With DFT (PBEsol), we obtain for VTlK2Se4 (I-42m) an atomic volume of 29 Å³/atom.